1. PNO (I212121), +1.6% uniaxial strain along [100]: r²SCAN+D4 calculated lowest direct band-gap energy E_dir 6.347 eV